Lu2C3N6 (C2/m) / MS1 / calculated VBM–CBM gap 2.9 eV